Q: What does PBEsol on HSE06 geometries give for a defect pair of Zn at the Ga position and Li at the Ga position in wurtzite GaN (P6₃mc) (charge state -1, S = 1, approximately Cs symmetry)?
A: The sum of Ga atomic spin populations is 0.01 electrons, the sum of Li atomic spin populations is 0.04 electrons, the sum of N atomic spin populations is 1.91 electrons and the sum of Zn atomic spin populations is 0.04 electrons.

Task: estimate the PBEsol on HSE06 geometries result for N on P's site next to a vacancy of Ga in zinc-blende GaP (F-43m) (charge -2, spin 1/2, about C1 symmetry).
Answer: sum of Ga atomic spin populations 0.14 electrons, sum of N atomic spin populations 0.00 electrons and sum of P atomic spin populations 0.86 electrons